DFT results

When rhombohedral As3Ge4In4S4Sb (space group R3m) is calculated with PET-OMat-S (machine-learned potential), the energy of formation is -0.14 eV per atom.
When triclinic HgMg2SeTe3Zn (space group P1) is calculated with r2SCAN meta-GGA, the energy of formation is -0.77 eV per atom.
We ran r2SCAN meta-GGA on monoclinic Ag2CdS2SeSnTe (space group Cm) and found that its energy of formation is -0.38 eV per atom.
When orthorhombic OPSiV (space group Pmc2_1) is calculated with vdW-DF2 (remark: not the ground state; doubtful: it includes the strain energy of another functional's geometry), the energy of formation is -0.66 eV per atom.
We ran GGA-PBEsol on tetragonal Al5Mn2Zr (space group I4/mmm) and found that its energy of formation is -0.39 eV per atom.
When KSnAs (space group P63mc) is calculated with r2SCAN meta-GGA, the energy of formation is -0.50 eV per atom.
When WV2S6 (space group C2/m) is calculated with PET-OMAD-S (machine-learned potential) (remark: doubtful: it includes the strain energy of another functional's geometry), the energy of formation is -0.85 eV per atom.
When AsS2 (space group P63/mmc) is calculated with HSE06+D3(BJ) (remark: doubtful: it relaxed to a cell whose proportions differ from the given one's by over 8%), the energy of formation is 0.30 eV per atom.
When tetragonal Ge4Ni3TlY2 (space group P-4m2) is calculated with HSE06 hybrid DFT, the energy of formation is -0.56 eV per atom.
When orthorhombic In4NP2Sb (space group Pmm2) is calculated with GGA-PBEsol, the energy of formation is -0.01 eV per atom.
We ran GGA-PBEsol on hexagonal C3NSc5 (space group P6_3mc) and found that its energy of formation is -0.66 eV per atom.
When trigonal Ga7InS3Se5 (space group P3m1) is calculated with r2SCAN+D3(BJ), the energy of formation is -0.71 eV per atom.
When tetragonal Be2Hg2S3Te (space group P4mm) is calculated with PET-OMat-S (machine-learned potential), the energy of formation is -0.17 eV per atom.
When monoclinic Pb3SSeSnTe2 (space group Pm) (Pm site ordering, fraction of unlike pairs = 20%) is calculated with WC (remark: doubtful: it includes the strain energy of another functional's geometry), the energy of formation is -0.46 eV per atom.
When monoclinic Fe2Mn3Pd4 (space group C2/m) is calculated with PET-OMat-S (machine-learned potential) (remark: not the ground state), the energy of formation is -0.04 eV per atom.
When trigonal S6Sn3Te2Zr (space group P3m1) is calculated with PET-MAD-S 1.6 (machine-learned potential) (remark: doubtful: it includes the strain energy of another functional's geometry), the energy of formation is -0.67 eV per atom.
When PbGa2Se2Te2 (space group Cccm) is calculated with HSE06 hybrid DFT, the energy of formation is -0.55 eV per atom.
We ran HSE06 hybrid DFT on monoclinic Br2Cl4KSbZn (space group C2) and found that its energy of formation is -1.22 eV per atom.
We ran rev-vdW-DF2 on trigonal Sb4SiTe7 (space group P-3m1) and found that its energy of formation is -0.07 eV per atom.
We ran HSE06 hybrid DFT on VMo2S4 (space group C2/m) (remark: doubtful: it includes the strain energy of another functional's geometry) and found that its energy of formation is -0.99 eV per atom.
When orthorhombic MoTa6W5 (space group Immm) is calculated with optB86b-vdW (remark: doubtful: it includes the strain energy of another functional's geometry), the energy of formation is -0.12 eV per atom.
When Ag2CuNTe4 (space group P-421m) is calculated with r2SCAN meta-GGA, the energy of formation is 0.32 eV per atom.
When Zr2CoAs2 (space group P63/mmc) is calculated with GGA-PBEsol, the energy of formation is -1.02 eV per atom.
We ran MACE-MPA-0 (machine-learned potential) on orthorhombic Co2GaGeNb2 (space group Pmc2_1) and found that its energy of formation is -0.37 eV per atom.